According to HSE06 on r2SCAN geometries, an H atom (neighbours Zn at 1.63 Å (which has 3 O), Zn at 1.71 Å (3 O); nearest O at 2.49 and 2.79 Å) at an O vacancy holding one H (charge 0; as H on metal; the missing O was bonded to 5 Zn; nearest metals Zn at 2.0 Å, Zn at 2.2 Å, Zn at 2.2 Å, Zn at 2.4 Å and Zn at 2.5 Å) in gallium zinc oxide (amorphous, 1 Ga per 5 Zn) (remark: a learned potential made the glass; it may ionize in a larger cell; this form is never the stable one in HSE06) has a net s spin on the atom (in its PAW sphere) of 0.011 electrons. At the rev-vdW-DF2 level, atomic N on the Si-terminated C49-TiSi2(021) surface (axes a < c < b, the most weakly bound atom of an adsorbed layer of 9.8 N atoms/nm² (8 per cell), with the others left on the surface, most stable site) (remark: the real surface would probably be partly covered by its own adatoms; the layer reconstructs the surface, and other reconstructions may be lower; metastable, as a structure with one of the layer's atoms under the surface lies lower) shows a largest displacement of a host atom (in the cell, from all its N atoms together) of 1.33 Å and a strain energy of the host lattice (in the cell, from all its N atoms together) of 6.33 eV. At the RPBE//rev-vdW-DF2 level, the reaction Rh(EtCp)(chd)* → Rh(EtCp)* + chd* on Rh(211) precovered with 1.1 (EtCp) per nm² (1.78 nm² cell, chd: 1,3-cyclohexadiene) (remark: an adsorbate's ring lies on the surface, and has nearly left its metal; DFT didn't follow the whole path; the reactant is unbound in this method, so this means little) shows an activation barrier from the adsorbed reactant of 0.02 eV. According to r2SCAN meta-GGA, cubic SiC (3C, F-43m) with 3.12% of the carbon atoms replaced by thallium (1.5×10²¹ cm⁻³) (neutral dopants in a periodic supercell, undoped r2SCAN lattice parameters, without SOC) (remark: not checked against measurements) has a calculated mean energy of the lowest minority-spin impurity band in the gap (above the valence band edge) of 1.62 eV, a calculated bottom of the lowest minority-spin impurity band in the gap (above the valence band edge) of 1.48 eV, a calculated top of the lowest minority-spin impurity band in the gap (above the valence band edge) of 1.97 eV, a filling of the lowest minority-spin impurity band in the gap of 98 %, a share on Tl of the lowest minority-spin impurity band in the gap of 29 % and a share on Tl's neighbors of the lowest minority-spin impurity band in the gap of 26 %. According to r2SCAN molecular dynamics, the recoil ejection of F from the surface of initially adsorbate-free Al(100) slab with F added at an areal density of 12.6 nm⁻² (single trajectory, topmost F bonded to 2 Al atoms of the slab and given 9.717 eV of kinetic energy along the outward normal, 1.27 nm² supercell, T = 0 K) (remark: the fragment may still share charge with the slab where its flight was stopped) has a gain in potential energy (at 5.56 fs) of 1.44 eV, a gain in potential energy (at 11.84 fs) of 3.57 eV, a gain in potential energy (at 17.94 fs) of 4.93 eV, a gain in potential energy (at 26.51 fs) of 6.05 eV, a gain in potential energy (at 36.59 fs) of 6.74 eV and a gain in potential energy (at 46.11 fs) of 6.93 eV. According to RPBE, Mo₅Si₃ (I4/mcm, #140) (structure type W₅Si₃, shear plane (110), shear direction [001], other σij = 0) (remark: not checked against measurements) has an engineering shear strain at the peak stress of 26.2 %. At the HSE06 on r2SCAN geometries level, a Ga atom (bonded to 5 O at 1.86 to 2.12 Å) in amorphous In-Ga oxide (In:Ga = 1:1) (defect-free, quenched sample 5) (remark: such values missed their lab check; a learned potential made the glass) shows a quadrupole coupling C_Q of ⁷¹Ga of -17.5 MHz. At the r2SCAN with half a core hole level, an O atom (neighbours Zn at 1.97 Å (which has 4 O), Zn at 2.01 Å (4 O), Zn at 2.01 Å (4 O), Zn at 2.10 Å (4 O); 2.02 Å from the defect) at an O vacancy (charge +2; the missing O was bonded to 4 Zn; nearest metals Zn at 1.9 Å, Zn at 2.0 Å, Zn at 2.1 Å, Zn at 2.9 Å and Zn at 3.3 Å) in indium zinc oxide (amorphous, 1 In per 5 Zn) (1 eV broadening applied, energy calibrant: measured ZnO peak) (remark: not checked against measurements; a learned potential made the glass) shows a peak cross-section of the O K-edge absorption (1st of 3 peaks) of 1.38 Mb, a peak cross-section of the O K-edge absorption (2nd of 3 peaks) of 0.51 Mb and a peak cross-section of the O K-edge absorption (3rd of 3 peaks) of 0.51 Mb. According to optB88-vdW//rev-vdW-DF2, the reaction Hf(HN(CH3)2)(N(CH3)2)2CpN* → Hf(N(CH3)2)2CpN* + HN(CH3)2* on Hf/N-terminated HfN(100) (remark: the same calculation in rev-vdW-DF2 missed its lab check; the barrier may be far too high, as the path may not begin at the reactant's lowest pose) has an activation barrier from the adsorbed reactant of 1.02 eV. According to r2SCAN+rVV10, a C atom (in CH3; bonded to 3 H, and to Pt of the surface; one of 3 alike) of the adsorbed product of the step AlMe2* → AlMe* + Me* (earlier: AlMe3 monomer dissociates at its bond to Me) on clean Pt(111) (θ = 0.94 nm⁻²) (remark: one Me had left the Al atom beforehand, which the equation doesn't show; the program warned about the relaxation's electronic state; the product may have lower forms) has a bond length C-H of 1.09 Å, a bond length C-Pt (to the surface) of 2.04 Å and a height above the adsorbate-free surface's top heavy atom of 3.2 Å. According to r2SCAN meta-GGA, N at a vacancy trap on the Ta sublattice of Ta₂AlC (P6₃/mmc, #194) (N neighbouring 3 Al and 1 Ta, vacancy creation included, N from NH₃ precursor giving off H₂, Ta removed to its elemental phase) (remark: not checked against measurements; a site further from the vacancy may bind it more) has a solution energy (without zero-point energy) of 3.41 eV and a solution energy (with zero-point energy) of 3.00 eV. At the r2SCAN+rVV10 level, the reaction 1/2 F2(g) → F(surface) on initially bare Si(111), with adatoms and rest atoms (2×2), after adsorbing 3.9 F per nm² (1.53 nm² cell) (remark: this method missed its lab check on metals) shows a mean reaction energy (from zero up to this coverage) of -4.85 eV and a mean reaction energy (from 2.6 per nm² up to this coverage) of -4.66 eV. According to HSE06 hybrid DFT, a nearest-neighbor Se_As–Hᵢ pair in ZB GaAs (charge +1, spin 1/2, about C3v symmetry, nucleus: As with 4 Ga at 2.42 to 2.46 Å, 3.63 Å from the atom with the most spin, mean of 3 alike) (remark: this charge is never the stable one) has a quadrupole coupling eQVzz/h of ⁷⁵As of 13.9 MHz, a field-gradient asymmetry η of 0.87, a net spin on the atom (in its Voronoi cell) of 0.009 electrons, a net s spin on the atom (in its PAW sphere) of 0.001 electrons, a net p spin on the atom (in its PAW sphere) of 0.002 electrons and a net d spin on the atom (in its PAW sphere) of 0.001 electrons. According to DFT (PBEsol), the band of the symmetric N-C stretch of CH3 bonded to N (mixed with the rock of CH3 bonded to N; the higher in wavenumber of 2 such; one mode per cell) at the reacting site after the step SiMe2(NMe2)2 → SiMe2(NMe2)* + NMe2* on clean alpha-Al₂O₃ (0001) (simulation cell of 1.4 nm²) (remark: not checked against measurements; other bonds also changed, which the equation doesn't show; the product may have lower forms; rough, from few k-points) has an infrared intensity (per cell, summed over both in-plane directions) of 18 km/mol. According to r2SCAN+rVV10, a C atom (in C5H14NSi; bonded to 3 H and N) of reacted SiMe3(NMe2) (split into C5H14NSi (on Ti) and H (on Ti)) on clean Ti(0001) (θ = 0.84 nm⁻²) (remark: other products may be lower) has a shortest bond length C-H of 1.09 Å, a longest bond length C-H of 1.10 Å, a bond length C-N of 1.48 Å and a height above the adsorbate-free surface's top heavy atom of 3.1 Å. At the PBE0-D3(BJ)//ωB97X-D3(BJ) level, the gas-phase reaction Ru(cyclo[CHCHCHCHN])(EtCp) + Si(CH3)(OSiH3)3 → Ru(cyclo[CHCHCHCHN])(CH3) + Si(OSiH3)3(cyclo[C(CH2CH3)CHCHCHCH]) (second reactant: a molecular model of a methyl; surface modeled: a low-k organosilicate) (remark: not checked against measurements) shows a transition-state enthalpy at 298 K (relative to the separated reactants, singlet path, step 1 of 2) of 239.2 kJ/mol. At the transition-state theory on r2SCAN+rVV10 level, the etch step (*O)2Si(OH)2 + HF(g) → (*O)2SiF(OH) + H2O(g) (HF replacing OH) on amorphous SiO2 with 4.1 OH per nm² (at a site where one Si atom starts bonded to O at 1.60, O at 1.63, O at 1.64, O at 1.64 Å, 1.45 nm² cell) (remark: this method missed its lab check on barriers; one patch of a glass that a learned potential made; one site of one small amorphous model; the surface is metastable, as it has a lower form) shows a log10 of the rate constant of crossing the barrier in s⁻¹ (from the adsorbed state, 25 °C) of -3.8, a log10 of the rate constant of crossing the barrier in s⁻¹ (from the adsorbed state, 250 °C) of 3.0 and a log10 of the rate constant of crossing the barrier in s⁻¹ (from the adsorbed state, 600 °C) of 6.6. At the RPBE//rev-vdW-DF2 level, the reaction Ru(C6H6)(tmm)* → Ru(C6H6)* + tmm* on Ru(0001) precovered with 7.5 NH per nm² (1.59 nm² cell, tmm: trimethylenemethane) (remark: the layer has a lower arrangement that the search missed; the barrier may be too high, as the path starts above the reactants' lowest state; the reactant is unbound in this method, so this means little) shows an activation barrier from the adsorbed reactant of 2.27 eV. At the r2SCAN-D4/SMD//B3LYP-D4 level, the aqueous cleavage of the Si-H bond of Si-H at a corner of a ten-atom cage cut from silicon and capped with H, as on a (111) face (a cluster model of silicon) by water (helped by H3PO4) (extra explicit waters: 3, etchant: 1 M, mechanism: associative) (remark: this method missed its lab check) shows a Gibbs energy barrier at 25 °C (largest rise from the reactants or any minimum reached first) of 134.5 kJ/mol and a log10 of the Eyring rate per bond in s⁻¹ (25 °C, 1 mol/L of etchant) of -10.8. According to PBEsol on HSE06 geometries, a nearest-neighbor Mg_Hf–Cuᵢ pair in monoclinic HfO₂ (P2₁/c, #14) (charge 0, spin 1/2, about C1 symmetry, nucleus: Cu with 4 O at 1.90 to 1.95 Å, 1 Mg at 2.46 Å and 1 Hf at 2.65 Å, part of the defect and with the most spin) has a net spin on the atom (in its Voronoi cell) of 0.529 electrons. According to LAK on r2SCAN geometries, a Zn atom (bonded to 4 O; 3.72 Å from the defect) at interstitial H (charge +1; as a hydroxyl; nearest metals Ga at 2.4 Å, Zn at 2.5 Å, Ga at 2.7 Å, Zn at 2.8 Å and In at 2.9 Å) in amorphous InGaZnO_x (In/Ga/Zn molar ratio 1/1/2) (remark: such values missed their lab check; a learned potential made the glass) has a quadrupole coupling C_Q of ⁶⁷Zn of 22.6 MHz. According to HISS, vacant O site near the boundary between non-crystalline La₂O₃ and non-crystalline SiO₂ (2.4 Å from interface 1 on the amorphous La₂O₃ side, bonded to 3 La atoms, EF at the valence-band top of amorphous La₂O₃, relative to molecular O₂) (remark: one site in one model; a lower structure may be missing; not checked against measurements) has a formation energy (charge +2) of -2.18 eV. According to PW6B95-D3(BJ)//ωB97X-D3(BJ), the gas-phase reaction Ru(acac)2(CO) + cyclo[NHSiH2NHSiH2] → RuH(cyclo[NSiH2NHSiH2])(acac)2(CO) (second reactant: a molecular model of a silazane ring of two Si; surface modeled: silicon nitride; acac: acetylacetonate) (remark: not checked against measurements; the pair has a much lower bound form, so the molecule may stay on the site instead; the product's new H bridges the metal and a ligand's carbon; a structure keeps a stray imaginary mode; a species has a lower, rearranged form; the path may end in a higher isomer of the product) has a reaction enthalpy at 298 K of 91.0 kJ/mol. According to PBEsol on r2SCAN+rVV10 geometries, (0001)-oriented wurtzite Al₀.₆₇Sc₀.₃₃N between shorted (110)-oriented molybdenum electrodes (8 cation planes thick, ordered alloy with zigzag chains of the rarer cation, bcc Mo strained to fit the film, abrupt single-domain model, with 1/3 N removed and 1/3 O added for each outermost cation at its top interface, polarized toward the top interface) (remark: the same calculation in HSE06 missed its lab check) has an electron barrier (interface that the polarization points away from) of 0.78 eV, an electron barrier (interface that the polarization points toward) of 0.64 eV, a hole barrier (interface that the polarization points away from) of 2.01 eV and a hole barrier (interface that the polarization points toward) of 2.15 eV.